| Formula | Symmetry | Method | Result | observed |
|---|---|---|---|---|
| lead bromide PbBr2 | P-3m1, trigonal | r2SCAN+rVV10 | crystallographic density Dx 5.78 g/cm³; energy above the convex hull of competing phases 42 meV/atom; E_coh 3.04 eV/atom | PbBr2 (Pnma): density 6.66 g/cm³ (298 K), cohesive energy 166.3 kcal/mol |
| TlRuF6 | R-3 | r²SCAN | crystallographic density Dx 5.60 g/cm³; energy above the convex hull of competing phases -64 meV/atom; E_coh 3.79 eV/atom | - |
| calcium antimonide Ca5Sb | P6_3/mmc, hexagonal | r²SCAN | mean atomic volume 45 A^3/atom | - |
| CoNbTe2 | Pmna | r²SCAN | maximum atomic magnetic moment μ_max 1.22 μ_B; μ_0M_s 0.00 T; unsigned degree of spin polarisation at EF 0.0 %; energy by which FM order is favored over the best competing order -5 meV per magnetic atom | - |